Simulation summary

short-circuited metal-ferroelectric-metal capacitor of P4mm KNbO3(001) with LaO-terminated LaNiO3(001) as the metal, 17 cation planes thick, ending in NbO2, cubic perovskite LaNiO3 strained to fit the film, started as one domain, polarity named as it started, planes counted from the interface that the polarization points away from by r²SCAN+rVV10 (remark: not checked against measurements; the film split into two opposed domains, so its polarization and field are only means) → out-of-plane polar displacement of cations relative to anions in cation layer 13 -0.05 angstrom, out-of-plane polar displacement of cations relative to anions in cation layer 14 -0.05 angstrom, out-of-plane polar displacement of cations relative to anions in cation layer 15 -0.10 angstrom, out-of-plane polar displacement of cations relative to anions in cation layer 16 -0.09 angstrom, out-of-plane polar displacement of cations relative to anions in cation layer 17 -0.17 angstrom
acetic acid adsorbed on bare tetragonal SrTiO3(001), TiO2-ended, coverage 0.83 per nm², intact by r²SCAN+rVV10 (remark: the real surface's reconstruction is left out; at best metastable, as a reacted form is lower in r2SCAN+rVV10) → closest bonding distance of adsorbate O to surface Ti 1.92 angstrom, closest bonding distance of adsorbate C to surface O 1.42 angstrom, largest change in C-O bond length on adsorption 0.148 angstrom, largest C-C bond length change upon adsorption 0.018 angstrom, largest change in C-H bond length on adsorption -0.003 angstrom